DFT results

cubic holmium monosulfide(110) (Fm-3m), d_slab = 3.9 Å by PBEsol -> total magnetic moment per atom 1.59 Bohr magnetons per atom
cubic elemental iron(001) (Fm-3m), d_slab = 3.6 Å by PBEsol -> total magnetic moment per atom 2.64 Bohr magnetons per atom
NiAs-type CrTe (P63/mmc) by r2SCAN -> total magnetic moment per atom 1.95 Bohr magnetons per atom [measured: saturation moment per atom 1.23 μB (NiAs type)]
cubic CoFe(110) (Pm-3m), d_slab = 9.9 Å by PBEsol -> total magnetic moment per atom 2.21 Bohr magnetons per atom
RbZrFeAs2 (I-4m2), (100) surface, 8.4 Å film by WC -> total magnetic moment per atom 0.48 Bohr magnetons per atom
tetragonal TiAu2(001) (I4/mmm), d_slab = 4.2 Å by PBEsol -> total magnetic moment per atom 0.33 Bohr magnetons per atom
marcasite-type cobalt ditelluride(001), d_slab = 9.8 Å by PBEsol -> total magnetic moment per atom 0.00 Bohr magnetons per atom
LiLa2RuO6 (P21/c) by optB88-vdW (remark: not the ground state) -> total magnetic moment per atom 0.30 Bohr magnetons per atom
orthorhombic Hf3Ti3Cr2N8 (Immm) by SCAN -> total magnetic moment per atom 0.34 Bohr magnetons per atom
AuCu5, (001) film, ≈13-Å-thick layer, film plane {111} in the underlying cubic frame, outermost Cu exchanged for Ni by LDA -> total magnetic moment per atom 0.16 Bohr magnetons per atom
Pt2Ni3 (C2/m), (100) surface, 3.7 Å film by PBEsol -> total magnetic moment per atom 0.69 Bohr magnetons per atom
NiWO4 (P2/c), (001) surface, 5.0 Å film by PBE+U -> total magnetic moment per atom 0.33 Bohr magnetons per atom